1. hexagonal Nb₄SbS₈ [P6₃/mmc]: r²SCAN optical reflectivity R at 450 nm 38 %, optical reflectivity R at 550 nm 38 %, optical reflectivity R at 633 nm 36 %, optical reflectivity R at 650 nm 36 %